Simulation summary

Calculations on a film of Pb2ZrTiO6(110) [perovskite (100)] on KMgF3(100) with r²SCAN+rVV10 with HSE06 band edges yield a valence offset (film less substrate) of 3.77 eV and a conduction offset (film less substrate) of -2.92 eV. Calculations on the 193Ir Mössbauer spectrum of Ir2O2F3 (C2/c, #15) with r²SCAN yield a quadrupole splitting (Ir) of 1.15 mm/s, a field gradient Vzz (Ir) of 6.89 ×10²¹ V/m² and a field gradient's asymmetry (Ir) of 0.72. Calculations on an O_i center in Ga3O3(PO4) (R3m, #160) with r²SCAN with HSE06 band edges yield a transition level above valence band (+2/+1) of 0.57 eV. Calculations on YScZn (I4mm, #107) with r²SCAN yield a field gradient Vzz (Y) of -3.16 ×10²¹ V/m², a field gradient's asymmetry (Y) of 0.01, a field gradient Vzz (Sc) of -0.23 ×10²¹ V/m², a field gradient's asymmetry (Sc) of 0.93, a quadrupole coupling size (Sc) of 1.22 MHz and a highest NQR line (Sc) of 0.236 MHz. Calculations on a Sb_Sn center in YSnF7 (P21/c, #14) (under the most favorable growth conditions for the defect) with r²SCAN with HSE06 band edges yield a formation energy with Fermi level at valence band top (charge 0) of 1.16 eV. With r²SCAN, we obtain for K2PdC2 (P-3m1, #164) (temperature: 300 K) a median lifetime (heat carriers along the best direction) of 2.3 ps. Calculations on Ag2CdGeTeSe3 (Cm, #8) with GW (G0W0 from HSE06) yield a calculated band gap of 1.05 eV. Calculations on the 197Au Mössbauer spectrum of BaAu2 (I41/amd, #141) with r²SCAN yield a quadrupole splitting (Au) of 3.57 mm/s, a field gradient Vzz (Au) of 32.6 ×10²¹ V/m² and a field gradient's asymmetry (Au) of 0.43. With r²SCAN with HSE06 band edges, we obtain for a Sn_i center in Ruddlesden–Popper Ba3Sn2O7 (remark: further charges may be stable) a classical barrier to nonradiative capture (hole capture at charge +2) of 0.19 eV. With r²SCAN, we obtain for the 197Au Mössbauer spectrum of CuAuAl (I4mm) a quadrupole splitting (Au) of -2.44 mm/s, a field gradient Vzz (Au) of -23.0 ×10²¹ V/m² and a field gradient's asymmetry (Au) of 0.00. Calculations on CrMnFeGe (I-4m2, #119) with r²SCAN yield a magnetisation of 0.60 T and a spin polarisation at Fermi level of -69 %. With r²SCAN, we obtain for YZn3N3 (P63/mmc, #194) a hole Frohlich coupling of 1.12, a hole polaron binding of 75 meV and a hole polaron mass of 1.1 m_e. Calculations on La3CoRu (P21/m, #11) with r²SCAN yield a Neel temperature of 166 K. With HSE06+SOC, we obtain for holes in the valence band of BaCa(O2)2 (P-1, #2) a Seebeck coefficient at 600 K (doping 1e+18 per cm³) of 832 μV/K, a Seebeck coefficient at 600 K (doping 1e+19 per cm³) of 633 μV/K, a Seebeck coefficient at 600 K (doping 1e+20 per cm³) of 435 μV/K and a Seebeck coefficient at 600 K (doping 1e+21 per cm³) of 243 μV/K. Calculations on chalcopyrite zinc tin nitride (I-42d, #122) with GW (G0W0 from r²SCAN) yield a calculated least direct gap of 1.12 eV, a calculated band gap with spin-orbit coupling of 1.11 eV and a calculated least direct gap with spin-orbit coupling of 1.11 eV. Calculations on wurtzite beryllium telluride with r²SCAN (remark: signs depend on the cell's orientation) yield an ions' part of the Pockels coefficient (r33) of 1.00 pm/V, an ions' part of the Pockels coefficient (r13) of -0.30 pm/V and an ions' part of the Pockels coefficient (r51) of -0.29 pm/V. With r²SCAN, we obtain for GaPSeS3 (P1, #1) a rms displacement along one axis at 298 K (Ga) of 0.105 Å, a rms displacement along one axis at 298 K (P) of 0.095 Å, a rms displacement along one axis at 298 K (Se) of 0.116 Å and a rms displacement along one axis at 298 K (S) of 0.115 Å. With r²SCAN, we obtain for gamma′-vanadium(V) oxide a hole polaron mass of 5.9 m_e. With r²SCAN, we obtain for the 193Ir Mössbauer spectrum of Hf6Ru5Ir (Immm, #71) a quadrupole splitting (Ir) of 0.28 mm/s, a field gradient Vzz (Ir) of 1.83 ×10²¹ V/m² and a field gradient's asymmetry (Ir) of 0.06. Calculations on AgV2Br8 (C2/m, #12) with HSE06 yield a sizes of the largest moments within atomic spheres (V) of 1.77 μB. Measurements on Li2O (Fm-3m) find a C44 of 67 GPa. Calculations on Li2O (Fm-3m) with MS2 yield an elastic constant C33 of 220 GPa, an elastic constant C44 of 62.3 GPa and an elastic constant C66 of 62.3 GPa. With r²SCAN with HSE06 band edges, we obtain for a F_O center in Nb9O21(PO4) (I-4, #82) (Wyckoff site 8g, x = 0.18, y = 0.78, z = 0.02, growth conditions minimizing the defect's E_form) (remark: further charges may be stable; By its imaginary polar vibration the perfect crystal would distort at 0 K, and these numbers are for the undistorted form) a formation energy with Fermi level in mid gap of -1.64 eV. With HSE06, we obtain for CsK2(O2)3 (P6/mmm, #191) a calculated band gap of 1.99 eV. With r²SCAN, we obtain for HfPt12In3 (P4/mmm) a field gradient Vzz (Hf) of -2.23 ×10²¹ V/m², a quadrupole coupling size (Hf) of 181 MHz and a highest NQR line (Hf) of 38.9 MHz. Calculations on the 193Ir Mössbauer spectrum of Ca2Rh3IrP4 (P-4m2) with r²SCAN yield a quadrupole splitting (Ir) of -0.71 mm/s, a field gradient Vzz (Ir) of -4.63 ×10²¹ V/m² and a field gradient's asymmetry (Ir) of 0.00. Calculations on La7ReCl12 (R-3) with r²SCAN+rVV10 yield a mean electron mass of 2.10 m_e. With HSE06+SOC, we obtain for electrons in the conduction band of Pt2In2O7 (Fd-3m, #227) a Seebeck coefficient at 600 K (doping 1e+21 per cm³) of -127 μV/K. Calculations on the 193Ir Mössbauer spectrum of Zr3NiIr2GaAl2 (Amm2, #38) with r²SCAN yield a quadrupole splitting (Ir) of 6.65 mm/s, a field gradient Vzz (Ir) of 43.0 ×10²¹ V/m² and a field gradient's asymmetry (Ir) of 0.15. With r²SCAN, we obtain for BaSrCa2 (Cm, #8) a states at the Fermi level per eV per atom of its element (Ba 5d) of 0.79, a states at the Fermi level per eV per atom of its element (Sr 4d) of 0.49 and a states at the Fermi level per eV per atom of its element (Ca 3d) of 0.33. With r²SCAN with HSE06 band edges, we obtain for a Pb_U center in lead uranate (Pbcm, #57) a transition level above valence band (+2/-2) of 0.38 eV. With HSE06+SOC, we obtain for holes in the valence band of Ca6SnO8 (Fm-3m, #225) a Seebeck coefficient at 600 K (doping 1e+18 per cm³) of 856 μV/K, a Seebeck coefficient at 600 K (doping 1e+19 per cm³) of 658 μV/K, a Seebeck coefficient at 600 K (doping 1e+20 per cm³) of 460 μV/K and a Seebeck coefficient at 600 K (doping 1e+21 per cm³) of 263 μV/K. With r²SCAN, we obtain for LaTiIr2Ga (I-4m2, #119) a field gradient Vzz (Ir) of -29.8 ×10²¹ V/m², a field gradient's asymmetry (Ir) of 0.78, a quadrupole coupling size (Ir) of 589 MHz and a highest NQR line (Ir) of 323 MHz.